Simulation summary

Li2CaPbO4 (I-42m), on the lattice of Li2CaGeO4; HSE06@PBE; calculated E_gap: 3.18 eV
PbAs2O6 (P-31m), at the lattice parameters of PbSb2O6; HSE06@PBE; calculated E_gap: 1.74 eV